ordered Mg₀.₇₅Zn₀.₂₅S (Pm3̄m), biaxial ε∥ = -0.75%, (001) plane by PBE -> theoretical electronic band gap 0.22 eV